formula; space group; system; functional; remark; highest zone-center phonon frequency [cm⁻¹]
orthorhombic CsLi2F3; Immm; -; GGA-PBEsol; without LO-TO splitting; 427
VW2; I4/mmm; +3% shear strain between [001] and [110]; HSE; without LO-TO splitting; 328
hexagonal Ni3N; -; (10-10) in-plane biaxial strain of -1.2%; PET-OMAD-S (machine-learned potential); without LO-TO splitting; 642
trigonal W3VSi2C6; P3m1; -; MACE-MPA-0 (machine-learned potential); without LO-TO splitting; 710